Formula, Space group, Case, Method, "Electron mass in HSE06, in the lightest direction [mₑ]", "Electron mass in HSE06, in the heaviest direction [mₑ]", Assured density-of-states mass of the electrons in HSE06 [mₑ], Complexity factor of the electrons in HSE06, Assured complexity factor of the electrons in HSE06, "Least vertical distance from the electrons' band to the next, near its edge, in HSE06 [eV]"
BaSi4O9, Ama2, carriers: electrons, DFT-HSE06, 0.49, 0.51, 0.49, 1, 1, 1.13